Cu (space group Fm-3m), atomic chlorine adsorbed on the (111) surface, Cl at the A-type step, bound to 2 step-edge Cu, unreconstructed vicinal (557) surface, terrace width 12.4 Å, one Cl per 7.6 Å of step length / r²SCAN+rVV10 on rescaled PBEsol geometries (remark: not checked against measurements) / E − E(most stable terrace site) -0.31 eV